Calculated properties

According to r²SCAN+U, CoAlO3 (R-3, No. 148) (at 300 kelvin) has a median free path (heat carriers) of 85 nm, a median speed (heat carriers) of 5.2 km/s and a median lifetime (heat carriers) of 14 ps.
According to r²SCAN+rVV10, Ca2SiSe4 (Pnma) (at 300 K) has a median free path (heat carriers) of 32 nm, a median speed (heat carriers) of 1.8 km/s and a median lifetime (heat carriers) of 17 ps.
At the r²SCAN+U level, LiInMo3O8 (P3m1, No. 156) (at 600 kelvin) shows a median free path (heat carriers) of 31 nm, a median speed (heat carriers) of 3.7 km/s and a median lifetime (heat carriers) of 7.3 ps.
According to r²SCAN+U, sodium manganese(III) oxide (Pmmn, No. 59) (at 600 kelvin) has a median free path (heat carriers) of 5.3 nm, a median speed (heat carriers) of 3.7 km/s and a median lifetime (heat carriers) of 1.3 ps.
At the r2SCAN level, actinium sesquioxide (P-3m1, No. 164) (at 300 kelvin) shows a median free path (heat carriers) of 14 nm, a median speed (heat carriers) of 2.3 km/s and a median lifetime (heat carriers) of 6.7 ps.
According to r2SCAN, Y6PtO12 (R-3, No. 148) (at 300 kelvin) has a median free path (heat carriers) of 34 nm, a median speed (heat carriers) of 3.2 km/s and a median lifetime (heat carriers) of 9.6 ps.
According to r2SCAN, CuIn2AsS2 (I-4m2, No. 119) (at 300 kelvin) has a median free path (heat carriers) of 110 nm, a median speed (heat carriers) of 2.1 km/s and a median lifetime (heat carriers) of 55 ps.
At the r²SCAN+rVV10 level, Ga2Te3 (I41md) (at 600 K) shows a median free path (heat carriers) of 13 nm, a median speed (heat carriers) of 1.4 km/s and a median lifetime (heat carriers) of 9.9 ps.
At the r2SCAN level, Ba3Rh2O9 (R-3c) (at 600 K) shows a median free path (heat carriers) of 6.3 nm, a median speed (heat carriers) of 2.3 km/s and a median lifetime (heat carriers) of 3.0 ps.
According to r2SCAN, Al(SeO4)F (C2/c, No. 15) (at 300 kelvin) has a median free path (heat carriers) of 18 nm, a median speed (heat carriers) of 3.2 km/s and a median lifetime (heat carriers) of 5.8 ps.
At the r²SCAN+rVV10 level, Ga2SeS2 (I4_1md, No. 109) (at 300 kelvin) shows a median free path (heat carriers) of 140 nm, a median speed (heat carriers) of 2.2 km/s and a median lifetime (heat carriers) of 55 ps.
According to r2SCAN, Ca3Zn3Te2O12 (Ia-3d, No. 230) (at 300 kelvin) has a median free path (heat carriers) of 69 nm, a median speed (heat carriers) of 3.2 km/s and a median lifetime (heat carriers) of 20 ps.
At the r²SCAN+U level, BaSrMn2O5 (P4/mmm, No. 123) (at 600 kelvin) shows a median free path (heat carriers) of 18 nm, a median speed (heat carriers) of 3.3 km/s and a median lifetime (heat carriers) of 5.7 ps.
According to r2SCAN, Gadox (gadolinium oxysulphide) (at 600 kelvin) has a median free path (heat carriers) of 29 nm, a median speed (heat carriers) of 2.6 km/s and a median lifetime (heat carriers) of 11 ps.
According to r2SCAN, SiPN3 (P21) (at 300 K) has a median free path (heat carriers) of 270 nm, a median speed (heat carriers) of 5.9 km/s and a median lifetime (heat carriers) of 45 ps.
At the r2SCAN level, dialuminum trisulfide (Cc, No. 9) (at 600 kelvin) shows a median free path (heat carriers) of 36 nm, a median speed (heat carriers) of 3.0 km/s and a median lifetime (heat carriers) of 11 ps.